Computed values

At the LDA level, In-doped anatase TiO2 with 4 In substituting for Ti and 2 oxygen vacancies per 8 formula units (most stable ordering identified (C2/m), optimized at zero stress, undistorted anatase axes labeled so that a ≤ b) (remark: the same calculation in PBEsol on the r2SCAN+rVV10 structure missed its lab check; the anatase cell is partly reconstructed) shows an optical permittivity along a of 4.42, an optical permittivity along b of 4.60 and an optical permittivity along c of 4.71.

According to r2SCAN+rVV10, TiCl4 adsorbed on amorphous HfO2 with 6.7 OH per nm² (1.19 nm² cell) (remark: includes a surface proton's move; one patch of a glass that a learned potential made; the adsorbed molecule has a nearly broken bond) has a change in the cell's dipole moment on adsorption (positive if its positive end points outward) of -0.73 e Å, a zero-point correction to the adsorption energy of 0.07 eV and a harmonic entropy of adsorption (250 °C, 1 bar) of -197 J/(mol K).

At the a collision-limit estimate on ωB97M-V//PBE0-D3(BJ) level, the gas-phase reaction InH3(py) → InH3 + pyridine (py: pyridine) (remark: not checked against measurements) shows a log10 of an upper bound on the high-pressure rate constant in s⁻¹ (200 °C) of 8.4, a log10 of an upper bound on the high-pressure rate constant in s⁻¹ (300 °C) of 9.9 and a log10 of an upper bound on the high-pressure rate constant in s⁻¹ (400 °C) of 11.0.

According to PBE0-D3(BJ)//ωB97X-D3(BJ), the reactant complex of the gas-phase abstraction Ti(N(CH3)2)4 + CH3 → Ti(CH3NCH2)(N(CH3)2)3 + CH4 (doublet spin state) (remark: not checked against measurements) has an enthalpy at 298 K relative to the separated reactants of -7.5 kJ/mol.